First-principles data

Q: What does rev-vdW-DF2 give for the band of the bend of OH bonded to Si (mixed with the Si-O stretch of OH bonded to Si; motion of the slab's own bonds; 2 modes per cell) at the reacting site before the step O-H* + HfI4 → O-HfI3* + HI on α-cristobalite SiO2(101) with 4.9 single silanols per nm² (1.6 nm² cell) (remark: such values missed their lab check in r2SCAN+rVV10)?
A: The intensity-weighted harmonic frequency ΣI_iω_i/ΣI_i is 977 cm^-1.